DFT (PBEsol) gives cobalt replacing nickel (CoNi) in ScNi$_{3}$ [Pm$\bar{3}$m, cubic] (with 4.17% cobalt) an a-axis lattice constant of 3.653 angstrom, a mean dopant–neighbour distance over the 12 closest atoms of 2.581 angstrom and a per-atom volume change ΔV/V$_{0}$ of -0.108 %.
MACE-MPA-0+D3(BJ) (machine-learned potential) predicts that SnGeO$_{4}$ [I4$_{1}$md, tetragonal] has a cell volume per atom of 11.0 Å3/atom.
PBE0@PBE gives NaAuO$_{2}$ [C2/m, monoclinic] a computed energy band gap of 3.55 eV.
DFT (PBEsol) predicts that the (11-20) surface of ZrWC [P3m1] (4.7 Å film) has an E$_{surf}$ of 2.83 J m-2.